Calculated properties

* anatase TiO2 (I41/amd), Ni on Ti's site, charge +2, spin 1, about C2 symmetry: HSE06 (remark: a lower, rearranged state exists) combined contribution of all nickel atoms to the net spin magnetisation 0.00 electrons, combined contribution of all oxygen atoms to the net spin magnetisation 2.06 electrons, combined contribution of all titanium atoms to the net spin magnetisation -0.06 electrons